Calculated properties

Formula, Space group, System, Theory, Remark, Result
ReMo2NbS8, Imm2, -1.5% biaxial strain in the (010) plane, PBE+D3(BJ), -, strain energy 7.391 meV/atom; avg. in-plane stress (+ = tension) -4.417 GPa
ordered NiGe0.5Si0.5, P21/m, +1% uniaxial strain along [010], SevenNet-0 (machine-learned potential), -, strain energy 0.151 meV/atom; longitudinal stress in uniaxial tension (+) or compression (−) 0.374 GPa
ordered CdW0.5Mo0.5O4, P2, "+2.4% uniaxial strain along [001], other dimensions held", MACE-MPA-0 (machine-learned potential), -, strain energy 4.475 meV/atom; longitudinal stress in uniaxial tension (+) or compression (−) 4.464 GPa
SnOS, P213, +2% uniaxial strain along [110], rev-vdW-DF2, doubtful: it includes the strain energy of another functional's geometry, strain energy 1.659 meV/atom
Pt2Co3Mn3, P4mm, "+2.4% uniaxial strain along [110], other dimensions held", PET-OMat-S (machine-learned potential), not the ground state, strain energy 5.545 meV/atom; longitudinal stress in uniaxial tension (+) or compression (−) 5.480 GPa
ordered InSe0.25S0.75, P-3m1, +2% biaxial strain in the (0001) plane, PET-OMAD-S+D3(BJ) (machine-learned potential), -, strain energy 5.566 meV/atom; avg. in-plane stress (+ = tension) 1.683 GPa
ZrSiO4, I41/amd, -0.75% uniaxial strain along [001], DFT-PBEsol, -, strain energy 0.773 meV/atom; longitudinal stress in uniaxial tension (+) or compression (−) -2.860 GPa
RuTiO4, Pmn21, -1.5% uniaxial strain along [001], MACE-MPA-0 (machine-learned potential), -, strain energy 0.813 meV/atom; longitudinal stress in uniaxial tension (+) or compression (−) -1.488 GPa
CdPbTe2, C2/m, -1% biaxial strain in the (001) plane, MACE-MPA-0 (machine-learned potential), -, strain energy 1.471 meV/atom; avg. in-plane stress (+ = tension) -0.749 GPa
Li2MnO2F, Cc, -2% biaxial strain in the (001) plane, CHGNet 0.3.0 (machine-learned potential), -, strain energy 3.129 meV/atom; avg. in-plane stress (+ = tension) -2.830 GPa
zinc-blende indium arsenide, F-43m, +2% uniaxial strain along [111], DFT-r2SCAN, -, strain energy 3.254 meV/atom; longitudinal stress in uniaxial tension (+) or compression (−) 1.813 GPa
enargite-type copper thiophosphate, -, +2.25% shear strain between [100] and [001], PET-MAD-S 1.6+D3(BJ) (machine-learned potential), -, strain energy 0.835 meV/atom; τ 0.711 GPa
Cu3Ag3Sn2, Pmm2, -1% biaxial strain in the (001) plane, DFT-PBEsol, doubtful, strain energy 1.231 meV/atom
TiSSe, -, "free-standing 2D crystal, +3% biaxial strain in its plane", GFN1-xTB (tight binding), -, strain energy 9.035 meV/atom; average in-plane stress (tensile positive) 1.326 N/m
SiGe3, P3m1, "+3% biaxial strain in the (0001) plane, other dimensions held", Tersoff (force field), -, strain energy 23.78 meV/atom; avg. in-plane stress (+ = tension) 5.418 GPa
CrCo2Al, Fm-3m, +1.6% biaxial strain in the (001) plane, PET-OMat-S (machine-learned potential), -, strain energy 4.526 meV/atom; avg. in-plane stress (+ = tension) 3.980 GPa